compound	case	theory	remark	⁷¹Ga quadrupolar coupling constant C_Q [MHz]	EFG asymmetry parameter η
low-density amorphous structure of InGaZnO4 at 5.53 grams per cubic centimetre	Ga atom (bonded to 4 O and 1 H; to 4 O without the defect; 1.80 Å from the defect) at interstitial H (charge -1; as H on metal; nearest metals Zn at 1.7 Å, Ga at 1.8 Å, Zn at 2.2 Å, Ga at 2.9 Å and Ga at 3.1 Å)	r²SCAN	such values missed their lab check; a learned potential made the glass; usually not the lowest form at this charge	-10.3	0.68